Simulation summary

NaBa4B3N6 (space group Im-3m), point defect N(i)[0], 28-atom cell, from the pure elements by DFT-PBEsol → energy of formation 2.14 eV
Sr5Pd2Ag (space group Fmmm), point defect Ag(Pd)[0], 32-atom cell, from the pure elements by DFT-r2SCAN → energy of formation 0.82 eV
La5Sn3Br (space group P6_3/mcm), point defect V(Br)[0], 36-atom cell, from the pure elements by DFT-HSE06 (remark: doubtful: it includes the strain energy of another functional's geometry) → energy of formation 3.36 eV
Hf2Nb4CN5 (space group P3m1), neutral Nb vacancy (site 4 of 4), 48-atom cell, from the pure elements by rMS-RPBEl (remark: doubtful: it includes the strain energy of another functional's geometry) → energy of formation 2.45 eV
Cu2SiTe4 (space group I-42m), point defect V(Cu)[0], 35-atom cell, from the pure elements by vdW-DF3-opt1 (remark: doubtful: it includes the strain energy of another functional's geometry) → energy of formation 0.74 eV
ordered PtGe0.5Si0.5 (space group Pmc2_1), point defect V(Pt)[0] (site 1 of 4), 32-atom cell, from the pure elements by rMS-RPBEl (remark: doubtful: it includes the strain energy of another functional's geometry) → energy of formation 1.59 eV
Y6ZnTe3S2 (space group C2/m), point defect Te(i)[0], 36-atom cell, from the pure elements by DFT-PBEsol (remark: doubtful: a label or description may not fit the structure that was computed) → energy of formation 0.78 eV
Ba3Zr2TaO9 (space group P-3m1), point defect Ba(Zr)[0], 30-atom cell, from the pure elements by DFT-HSE06 (remark: doubtful: it includes the strain energy of another functional's geometry) → energy of formation 2.32 eV
ZrSnS4 (space group C2/m), point defect O(i)[0], 36-atom cell, from the pure elements by r²SCAN+D3(BJ) → energy of formation -0.93 eV
CdSe (space group R3m), neutral Se vacancy (site 1 of 3), 24-atom cell, Se-rich by DFT (LDA) (remark: doubtful: it includes the strain energy of another functional's geometry) → energy of formation 3.27 eV
ScHfSb (space group P4/nmm), neutral Ar interstitial, 24-atom cell, from the pure elements by PET-OMat-S (machine-learned potential) → energy of formation 3.69 eV
ordered Hg0.5Zn0.5Se (space group P1), point defect Zn(Hg)[0] (site 1 of 2), 32-atom cell, from the pure elements by DFT-PBEsol → energy of formation -0.87 eV
Sr2Au6AgZn (space group C2/m), point defect Zn(i)[0], 30-atom cell, from the pure elements by PET-OMat-S (machine-learned potential) → energy of formation -0.37 eV
TiNbWN3 (space group P3m1), point defect Nb(Ti)[0], 24-atom cell, from the pure elements by DFT-HSE06 (remark: doubtful: it includes the strain energy of another functional's geometry) → energy of formation 0.60 eV
Ca3Ir2B (space group C2/c), point defect V(B)[0], 24-atom cell, from the pure elements by DFT-HSE06 (remark: doubtful: it includes the strain energy of another functional's geometry) → energy of formation 1.44 eV
RuCuAl3 (space group I4mm), point defect Ru(Cu)[0], 25-atom cell, from the pure elements by MS-B86bl (remark: doubtful: it includes the strain energy of another functional's geometry) → energy of formation -1.57 eV